LaH₂F (space group P6/mmm, No. 191) (-2% uniaxial strain parallel to [112̄0]) was studied in PBEsol, where its ΔE vs. the undeformed cell equals 2.154 meV/atom and its uniaxial stress (tension positive) equals -2.014 GPa.

Co₃RuGeSi₃ (space group R3, No. 146) (ε_biax = -0.75% in the (0001) plane) was studied in PET-OMat-S (machine-learned potential), where its ΔE vs. the undeformed cell equals 1.466 meV/atom and its average in-plane stress (σxx + σyy)/2 (tensile > 0) equals -2.653 GPa.

HgCs₂O₂ (space group I4/mmm, No. 139) (ε_biax = -1% in the (001) plane) was studied in PBE, where its ΔE vs. the undeformed cell equals 0.670 meV/atom and its average in-plane stress (σxx + σyy)/2 (tensile > 0) equals -0.258 GPa.

Within non-SCC DFTB (tight binding), SiC₂ (space group P3̄m1, No. 164) (ε_biax = -0.5% in the (0001) plane) is found to have a ΔE vs. the undeformed cell of 0.865 meV/atom and an average in-plane stress (σxx + σyy)/2 (tensile > 0) of -3.003 GPa.

ice VIII (H₂O) (ε_biax = +0.5% in the (001) plane) was studied in revPBE+D3, where its ΔE vs. the undeformed cell equals 0.069 meV/atom and its average in-plane stress (σxx + σyy)/2 (tensile > 0) equals 0.379 GPa.

Within GFN1-xTB (tight binding), wurtzite GaP (space group P63mc) (+2.4% uniaxial strain along [11-20]) is found to have a ΔE vs. the undeformed cell of 3.990 meV/atom and a uniaxial stress (tension positive) of 2.350 GPa.

Ga2AlAs3 (space group I-4m2) (+2% biaxial strain in the (001) plane) was studied in PBE, where its ΔE vs. the undeformed cell equals 5.833 meV/atom and its average in-plane stress (σxx + σyy)/2 (tensile > 0) equals 1.984 GPa.

Within MACE-MPA-0+D3(BJ) (machine-learned potential), SnHfGe₂O₈ (space group Cmm2, No. 35) (ε_biax = +2.25% in the (001) plane) is found to have a ΔE vs. the undeformed cell of 10.32 meV/atom and an average in-plane stress (σxx + σyy)/2 (tensile > 0) of 6.428 GPa.